DFT results

Task: estimate the r2SCAN+rVV10 result for RhNbSi (013) [Pnma].
Answer: surface energy per unit area 2.95 J/m²

Task: estimate the r²SCAN result for Na$_{16}$Rb$_8$Sb$_7$PSe$_{32}$ (301) [I$\bar{4}$2m] (remark: perhaps lowered by a distortion).
Answer: surface energy per unit area 0.30 J/m²

Q: What does r²SCAN give for the (011) surface of ZrFeCo [Imma]?
A: The surface energy per unit area is 2.42 J/m².

Q: What does r²SCAN give for MoTaTi$_4$ (21$\bar{1}$) [C2/m]?
A: The surface energy per unit area is 2.17 J/m².

Task: estimate the r²SCAN result for the (103) surface of ErCu2Ge2 [I4/mmm].
Answer: surface energy per unit area 1.05 J/m²

Q: What does r²SCAN give for L10 GaTi (101)?
A: The surface energy per unit area is 1.71 J/m².

Q: What does r²SCAN give for Ga$_2$SiSe (110) [Pna2$_1$]?
A: The surface energy per unit area is 0.60 J/m².

Task: estimate the r²SCAN result for Cd$_3$Se$_2$S (010) [Cc].
Answer: surface energy per unit area 0.39 J/m²

Q: What does r²SCAN give for In$_{16}$Cd$_7$MgBr$_{32}$ (22$\bar{1}$) [C2/m]?
A: The surface energy per unit area is 0.12 J/m².

Task: estimate the r2SCAN+rVV10 result for Pb$_2$BrCl$_3$ (20$\bar{1}$) [C2/m].
Answer: surface energy per unit area 0.19 J/m²

Q: What does r2SCAN+rVV10 give for AlGaZnS$_4$ (102) [I$\bar{4}$]?
A: The surface energy per unit area is 0.85 J/m².

Q: What does r2SCAN+rVV10 give for Sn$_2$Ca$_5$As$_6$ (110) [Pbam]?
A: The surface energy per unit area is 0.83 J/m².

Task: estimate the LDA result for Sn$_2$PdNa$_6$ (01$\bar{1}$2) [R$\bar{3}$m].
Answer: surface energy per unit area 0.40 J/m²

Q: What does r²SCAN give for the (110) surface of LaAuS2 [Pbcm]?
A: The surface energy per unit area is 0.45 J/m².

Task: estimate the r²SCAN result for PdRuZr$_4$ (321) [I422].
Answer: surface energy per unit area 1.79 J/m²

Task: estimate the r2SCAN+rVV10 result for FeZn$_3$Hg$_8$Te$_{12}$ (110) [P1] (remark: may be polar).
Answer: surface energy per unit area 0.39 J/m²

Q: What does GGA-PBEsol give for MgCaSi (210) [Pnma]?
A: The surface energy per unit area is 0.94 J/m².

Q: What does r²SCAN give for CuNb$_2$Si$_2$ (201) [P4/mbm]?
A: The surface energy per unit area is 1.76 J/m².

Q: What does r²SCAN give for monoclinic CoGe (31$\bar{1}$) [C2/m] (spin-restricted)?
A: The surface energy per unit area is 1.56 J/m².

Task: estimate the r2SCAN+rVV10 result for the (10-12) surface of SnTe5 [P-3m1].
Answer: surface energy per unit area 0.34 J/m²

Q: What does r²SCAN give for Cr$_{12}$HgBa$_{17}$S$_{36}$ (01$\bar{1}$) [P1] (remark: may be polar)?
A: The surface energy per unit area is 0.64 J/m².

Task: estimate the r²SCAN result for W$_{13}$Ti$_3$ (210) [Pm$\bar{3}$m].
Answer: surface energy per unit area 3.60 J/m²

Q: What does r2SCAN+rVV10 give for the (10-12) surface of Ca10Pb3Bi3 [P-62m]?
A: The surface energy per unit area is 0.68 J/m².

Task: estimate the r2SCAN+U result for WNiSrBaO$_6$ (210) [F$\bar{4}$3m].
Answer: surface energy per unit area 1.22 J/m²